DFT results

formula & system & method & remark & stable charge state at the VBM of In$_{0.5}$Ga$_{0.5}$As [e] & q(E$_F$ = E$_{CBM}$), In$_{0.5}$Ga$_{0.5}$As [e] \\
\hline
As on Ga's site near the interface of Al2O3 on As-terminated In0.5Ga0.5As(001) & 5.4 Å into the In0.5Ga0.5As from interface 2, the lower As-terminated (001) face of In0.5Ga0.5As against Al2O3, at a site bonded to 4 As & r²SCAN & one site in one model; shallow levels aren't counted & 1 & 0.00 \\